Simulation summary

HfCu (space group Cm) by r²SCAN => density 11.98 g/cm3, cohesion energy 5.27 eV per atom, density of states at the Fermi energy 0.71 per eV per atom
rhombohedral Y₂Re₃In (space group No. 166) by revTPSS => density 12.27 g/cm3, density of states at the Fermi energy 0.64 per eV per atom
trigonal ordered K₁.₅Na₁.₅Bi (space group No. 164) by r2SCAN+rVV10 => atomic volume 36.4 Å3/atom
Zn₂SiO₄ phase II, temperature: 300 by r²SCAN => highest principal lattice thermal conductivity (LTC) at room temperature from an r2SCAN phonon BTE calculation 10.93 W m-1 K-1, isotope-pure κ_ph at room temperature, averaged over directions (BTE, r2SCAN) 10.71 W m-1 K-1, four-phonon scattering fraction for heat-carrying modes at room temperature from the Boltzmann transport equation with r2SCAN 6.8 %, phonon MFP at 50% of cumulative κ_L at room temperature from the Boltzmann transport equation with r2SCAN 80.2 nm, κ_L along a at room temperature (BTE, r2SCAN) 10.22 W m-1 K-1, κ_lat,b (300 K, BTE, r2SCAN) 10.22 W m-1 K-1